Calculated properties

According to hybrid DFT (HSE06), defect complex V_O + 2 F near the heterointerface of an amorphous Al₂O₃ film on amorphous InGaZn₄O₇ (2.2 Å into the amorphous InGaZn4O7 from interface 1) (remark: one site in one model; shallow levels aren't counted) has a stable defect charge from VBM to CBM of amorphous InGaZn₄O₇ of 0.00 e.

According to HISS, Hf on Zn's site with added H near the interface of amorphous HfO2 on amorphous InGaZn4O7 (2.1 Å into the amorphous InGaZn4O7 from interface 1) (remark: one site in one model; shallow levels aren't counted) has a stable defect charge from VBM to CBM of amorphous InGaZn₄O₇ of 3 e.